Calculated properties

With HSE06 ΔSCF on r2SCAN+rVV10 geometries, we obtain for a surface Hf atom (bonded to 4 O and 2 F, and to F of the adsorbate; 3.4 Å below the adsorbate-free surface's top heavy atom) beside intact adsorbed WF6 on a-HfO₂ with F coverage of 6.7 nm⁻² (surface coverage 0.84 nm⁻²) (remark: its lab check passed, but had no case like this; one small patch, and a learned potential made the glass; the surface is metastable, as it has a lower form; a bond of the surface opens; less sure for a transition metal in a compound) a ΔEB(Hf 4f7/2) relative to the substrate line of 0.94 eV.